According to RPBE//r²SCAN+rVV10, the etch step (*Si)2(*SiH)Si(OH) + H2O(g) → (*Si)2Si(OH)2 + *SiH2 (H2O breaking the Si-Si dimer bond) on dimer-reconstructed Si(100)-(2×1) surface with each dimer atom capped by one H (A = 1.18 nm² per surface cell) (remark: r2SCAN+rVV10 missed its lab check on barriers) has an activation barrier relative to the adsorbed state of 1.58 eV, a TS energy relative to separated reactants of 1.42 eV and a reverse barrier of 1.81 eV.
At the HSE06-D3(BJ)//r²SCAN+rVV10 level, the reaction O-H* + HfCp(OMe)3 → O-Hf(C5H5)(OMe)2* + MeOH (HfCp(OMe)3 = (cyclopentadienyl)trimethoxohafnium) on hydroxylated (-111) surface of monoclinic ZrO2, with 4.5 bridging OH groups per nm² (slab cell with a surface area of 1.33 nm²) (remark: r2SCAN+rVV10 missed its lab check on barriers; a lower path may exist; includes a rearrangement of the surface) shows an activation energy from the adsorbed state of 1.10 eV.
According to optB88-vdW//r²SCAN+rVV10, the reaction Mo(PhEt)2 → C16H19Mo* + H* (by C-H scission, on the surface's metal atoms; Mo(PhEt)2 = bis(ethylbenzene)molybdenum) at a full inhibitor layer of pyridine (bound by pyridine → C5H4N* + ½ H2; 4.5 per nm²) on clean TiN(100) (slab cell with a surface area of 1.78 nm²) (remark: not checked against measurements; its electronic state is in doubt; other bonds change too; the inhibitors move aside, over an unknown barrier) has an activation energy from the adsorbed state of 2.67 eV.
According to r²SCAN+rVV10, the reaction MoCl5 → MoCl5* (between the inhibitors) at a full inhibitor layer of butanal (bound by butanal → C4H7O* + ½ H2; 3.8 per nm²) on bare (0001) face of ruthenium (slab cell with a surface area of 1.57 nm²) (remark: not checked against measurements; the adsorbed precursor is ionized, so this holds only at about one per cell; the top may be a constrained point on the way into the layer) has an activation energy from the adsorbed state of 0.04 eV.
At the HSE06-D3(BJ)//r²SCAN+rVV10 level, the reaction Cl* + H* → HCl(g) (recombinative desorption) at the two atoms of one dimer (Si-Cl and Si-H) on otherwise H-covered Si(001)-2×1, with one Ge atom in the nearest like top site that isn't bonded to the site (2.36 nm² cell) (remark: r2SCAN+rVV10 missed its lab check on barriers; a lower path may exist; no saddle was found) shows an Ea of 3.02 eV.
At the r²SCAN+rVV10 level, the etch step (*O)Si(OH)3 + HF(g) → *OH + SiF(OH)3(g) (HF breaking the last Si-O back bond; once the site has reacted with 2 H2O) on hydroxylated α-cristobalite SiO2(101) (4.9 OH/nm², single silanols) (1.63 nm² slab model) (remark: this method missed its lab check on barriers) shows an activation barrier relative to the adsorbed reactants of 1.42 eV, a barrier height relative to the separated reactants of 0.69 eV and an Ea,rev (from adsorbed products) of 1.57 eV.
At the HSE06-D3(BJ)//r²SCAN+rVV10 level, the reaction N-H* + Hf(MeCp)2Me(OMe) → N-Hf(MeCp)2(OMe)* + CH4 (Hf(MeCp)2Me(OMe) = methoxo(methyl)bis(methylcyclopentadienyl)hafnium) on a-Si3N4 with 4.3 NH2/nm² and 4.3 NH/nm² (slab cell with a surface area of 1.16 nm²) (remark: r2SCAN+rVV10 missed its lab check on barriers; its edge-sharing tetrahedra may be unusually reactive; one patch of a glass that a learned potential made; the slab has a lower form) shows an activation energy from the adsorbed state of 1.12 eV and a TS energy relative to separated reactants of -0.08 eV.
According to rev-vdW-DF2//r²SCAN+rVV10, the reaction N-H* + HfCp2Cl2 → N-Hf(C5H5)Cl2* + CpH (with that N pulled off the surface, so that the unit has no bond to the surface; HfCp2Cl2 = dichlorobis(cyclopentadienyl)hafnium) on AlN(0001) surface terminated by NH2 on three quarters of the top Al and by NH3 on the remaining quarter (slab cell with a surface area of 1.00 nm²) (remark: r2SCAN+rVV10 missed its lab check on barriers; a higher saddle may lie on the way; a lower path may exist; the polar slab has an unscreened field) has an activation energy from the adsorbed state of 2.84 eV and a TS energy relative to separated reactants of 2.20 eV.
According to HSE06-D3(BJ)//r²SCAN+rVV10 with a ωB97M-V cluster correction, the reaction SiHCl3(g) → SiHCl2* + Cl* (dissociative adsorption; SiHCl2 goes to the As atom and Cl to the Si atom) at the two atoms of one dimer (bare Si and bare As) on H/Si(001)-(2×1), H-covered everywhere but the reaction site (lateral cell area of 2.36 nm²) (remark: r2SCAN+rVV10 missed its lab check on barriers) has an activation barrier relative to the adsorbed state of 1.03 eV, a transition state energy with respect to the isolated reactants of 0.56 eV and an Ea,overall (largest energy increase from any state to a later one) of 1.03 eV.
At the RPBE//r²SCAN+rVV10 level, the reaction C5H7N2* + H2 → IMe + H* at a full inhibitor layer of 1,3-dimethylimidazol-2-ylidene (bound by IMe → C5H7N2* + ½ H2; 2.6 per nm²) on bare Mo(110) (1.54 nm² cell) (remark: r2SCAN+rVV10 missed its lab check on layers' densities and losses; a lower path may exist; the saddle may be that of another motion) shows an activation energy from the adsorbed state of 0.99 eV, a TS energy relative to separated reactants of 1.02 eV and a highest barrier measured from an on-path minimum of 1.36 eV.
At the ωB97M-V//r²SCAN+rVV10 level, the reaction O-H* + Hf(NEtMe)4 → O-Hf(NEtMe)3* + HNEtMe (first ligand exchange) on hydroxylated hexagonal La2O3(0001), with 10.0 OH per nm² (1.20 nm² cell) (remark: r2SCAN+rVV10 missed its lab check on barriers; crowded by its periodic images) shows an activation barrier relative to the adsorbed state of 0.39 eV, a transition state energy with respect to the isolated reactants of -1.68 eV and an Ea,rev (from adsorbed products) of 1.16 eV.
At the RPBE//r²SCAN+rVV10 level, the reaction IMe → C5H7N2* + H* (by C-H scission; IMe = 1,3-dimethylimidazol-2-ylidene) on bare Cu(111) (0.88 nm² cell) (remark: r2SCAN+rVV10 missed its lab check on barriers) shows an activation energy from the adsorbed state of 1.39 eV and a TS energy relative to separated reactants of 1.03 eV.